compound	space group	theory	energy of formation [eV per atom]
sodium silver protactinium bromide Na2AgPaBr8	P2/m	r2SCAN+rVV10	-1.41
ScHfCu	C2/m	DFT-r2SCAN	-0.10
SrAgZnGa2	I-4m2	DFT-r2SCAN	-0.37
intermetallic SrY2Mg	P4mm	DFT-r2SCAN	0.04
mercury tin fluoride Hg12SnF7	P1	r2SCAN+rVV10	-1.05
cesium cadmium iron fluoride Cs2CdFe3F12	C2/m	r2SCAN+U	-2.74
NaTeO2Cl	P21/m	DFT-r2SCAN	-1.45
intermetallic Au2Zn	Cmcm	DFT-r2SCAN	-0.17
ScInSeS	R3m	DFT-r2SCAN	-1.42
intermetallic Sc4Rh2Ag	R-3m	DFT-r2SCAN	-0.65
Ba2NiPaO6	Fm-3m	r2SCAN+U	-2.96
calcium iron chromium oxide Ca2FeCrO5	Pnma	r2SCAN+U	-2.63
magnesium molybdenum oxide MgMo2O4	Cm	r2SCAN+U	-2.18
intermetallic BaAu5	P6/mmm	DFT-r2SCAN	-0.49
Ba2CeRuO6	Fm-3m	DFT-r2SCAN	-2.75
Lu5Si3C	P6_3/mcm	DFT-r2SCAN	-0.72
KCu2F8	I422	DFT-r2SCAN	-1.67
Ti2CoCu	P4/mmm	DFT-r2SCAN	-0.23
lithium barium cerium telluride LiBaCeTe3	Cmcm	r2SCAN+rVV10	-1.74
NpPt3	P63/mmc	DFT-r2SCAN	-0.90
intermetallic VWPd4	P4/mmm	DFT-r2SCAN	-0.16
barium hafnium selenide BaHfSe3	C2/c	r2SCAN+rVV10	-1.90
Mn2Fe3Sn(PO4)6	P1	r2SCAN+U	-2.24
AgMn(SeO4)2	C2/m	DFT-r2SCAN	-0.89
RbLaSeS	R3m	r2SCAN+rVV10	-2.13
intermetallic LaNi4Sn	Cmmm	DFT-r2SCAN	-0.33
NaAlSiS4	Cmcm	DFT-r2SCAN	-1.12
intermetallic Ti4Ni3Ru	P4/mmm	DFT-r2SCAN	-0.44
HfP2S8	P-4n2	r2SCAN+rVV10	-0.65
intermetallic Pd12Zn3In	P4/mmm	DFT-r2SCAN	-0.35
intermetallic La2AuSn	P2_1/m	DFT-r2SCAN	-0.88
intermetallic MgZr5Ni6	Immm	DFT-r2SCAN	-0.33